According to r2SCAN meta-GGA, AgGaSi2AsP3 in P1 has a density of 4.14 g/cm³, an energy above competing phases of 12 meV/atom and a cohesive energy of 3.73 eV/atom.
According to r2SCAN+rVV10, Ca2AuO3 in C2/m has a density of 6.52 g/cm³, an energy above competing phases of 145 meV/atom and a cohesive energy of 4.95 eV/atom.
According to r2SCAN+rVV10, ScBr2Cl in Immm has a density of 3.57 g/cm³, an energy above competing phases of 43 meV/atom and a cohesive energy of 4.22 eV/atom.
At the r2SCAN+U level, infinite-layer SrFeO2 in P4/mmm shows a density of 5.25 g/cm³ and an energy above competing phases of 26 meV/atom.
At the r2SCAN meta-GGA level, Ti4B4CO in R3m shows a density of 4.79 g/cm³, an energy above competing phases of 30 meV/atom, a cohesive energy of 6.80 eV/atom and a states at Fermi level of 0.20 per eV per atom.
At the r2SCAN+rVV10 level, K2OsO4 in Amm2 shows a density of 5.07 g/cm³, an energy above competing phases of -19 meV/atom and a cohesive energy of 4.72 eV/atom.
At the r2SCAN meta-GGA level, CaRh2O4 in P4122 shows a density of 6.04 g/cm³, an energy above competing phases of 71 meV/atom and a cohesive energy of 5.05 eV/atom.
At the r2SCAN+rVV10 level, Ge3Se2S in C2/m shows a density of 5.37 g/cm³, an energy above competing phases of 99 meV/atom, a cohesive energy of 3.61 eV/atom and a states at Fermi level of 0.00 per eV per atom.
According to r2SCAN+rVV10, Dy2CdTe4 in Fd-3m has a density of 6.44 g/cm³ and an energy above competing phases of 22 meV/atom.
At the r2SCAN meta-GGA level, Ru4ZnSi3 in P4/nbm (no spin) shows a density of 9.16 g/cm³, a cohesive energy of 5.63 eV/atom and a states at Fermi level of 0.328 per eV per atom.
At the r2SCAN+rVV10 level, Be4TeSe3 in I-42m shows a density of 4.54 g/cm³, an energy above competing phases of 27 meV/atom and a cohesive energy of 4.07 eV/atom.
At the DFT (PBEsol) level, Ta2VW2C2 in I4/mmm shows a density of 14.94 g/cm³, an energy above competing phases of 127 meV/atom and a states at Fermi level of 0.52 per eV per atom.
According to r2SCAN+U, Cu4GeO4 in P4_2/nmc has a density of 4.45 g/cm³ and an energy above competing phases of 142 meV/atom.
At the r2SCAN+rVV10 level, HgAsP in R3m shows a density of 6.85 g/cm³, an energy above competing phases of 63 meV/atom and a cohesive energy of 2.39 eV/atom.
According to r2SCAN+U, Cd3MnO4 in Cmmm has a density of 7.55 g/cm³, an energy above competing phases of 19 meV/atom and a states at Fermi level of 0.03 per eV per atom.
According to vdW-DF-cx, YSiH in Cmcm has a density of 4.48 g/cm³, an energy above competing phases of -52 meV/atom and a states at Fermi level of 0.14 per eV per atom.
According to r2SCAN+rVV10, Ag3PS4 in Cm has a density of 4.79 g/cm³, an energy above competing phases of 10 meV/atom and a cohesive energy of 3.41 eV/atom.
At the r2SCAN meta-GGA level, Li6NbTe4I3 in R3 shows a density of 3.73 g/cm³ and a cohesive energy of 3.08 eV/atom.
According to DFT (PBEsol), ordered In0.5Ga0.5Pb in P4/nmm has a density of 9.33 g/cm³, an energy above competing phases of 56 meV/atom and a states at Fermi level of 0.52 per eV per atom.
According to r2SCAN+rVV10, NaBaCdBi in F-43m has a density of 6.01 g/cm³, an energy above competing phases of 159 meV/atom and a cohesive energy of 2.39 eV/atom.
At the r2SCAN meta-GGA level, Ca2TiNbO6 in P2_1/c shows a density of 4.50 g/cm³, an energy above competing phases of 10 meV/atom, a cohesive energy of 6.51 eV/atom and a states at Fermi level of 0.26 per eV per atom.
At the r2SCAN meta-GGA level, MgMo2N3 in P6_3/mmc shows a density of 7.24 g/cm³, an energy above competing phases of 52 meV/atom and a states at Fermi level of 0.20 per eV per atom.
At the r2SCAN meta-GGA level, Ba7Bi6InO21 in R-3 shows a density of 7.78 g/cm³, an energy above competing phases of 17 meV/atom, a cohesive energy of 4.59 eV/atom and a states at Fermi level of 0.11 per eV per atom.
According to r2SCAN meta-GGA, ordered Ge0.75Si0.25O2 in C2/m has a density of 5.81 g/cm³, an energy above competing phases of 50 meV/atom and a cohesive energy of 5.32 eV/atom.
According to r2SCAN meta-GGA, Hf4C3 in C2/m has a density of 12.49 g/cm³, an energy above competing phases of 13 meV/atom, a cohesive energy of 7.92 eV/atom and a states at Fermi level of 0.29 per eV per atom.
According to r2SCAN+rVV10, ScAlCO in R-3m has a density of 3.59 g/cm³, an energy above competing phases of 15 meV/atom and a cohesive energy of 6.58 eV/atom.
At the r2SCAN+rVV10 level, Ge5Te4I in I4/mmm shows a density of 6.16 g/cm³, an energy above competing phases of 164 meV/atom, a cohesive energy of 3.11 eV/atom and a states at Fermi level of 0.49 per eV per atom.
At the r2SCAN meta-GGA level, SrRhSi3 in I4mm shows a density of 5.04 g/cm³, an energy above competing phases of 1 meV/atom, a cohesive energy of 4.86 eV/atom and a states at Fermi level of 0.35 per eV per atom.
At the r2SCAN meta-GGA level, Li2Si in R-3m shows a density of 1.38 g/cm³, an energy above competing phases of 37 meV/atom, a cohesive energy of 2.84 eV/atom and a states at Fermi level of 0.17 per eV per atom. Measurements on Li2Si (C2/m) find a density of 1.364 g/cm³.
At the DFT (PBEsol) level, MoZn2Al in I4/mmm shows a density of 7.40 g/cm³, an energy above competing phases of 115 meV/atom and a states at Fermi level of 0.58 per eV per atom.
At the r2SCAN meta-GGA level, HfTiO in Cmmm shows a density of 9.72 g/cm³, a cohesive energy of 6.48 eV/atom and a states at Fermi level of 0.538 per eV per atom.
According to r2SCAN+rVV10, Cu2TiTe3 in C222 has a density of 5.96 g/cm³ and a cohesive energy of 3.87 eV/atom.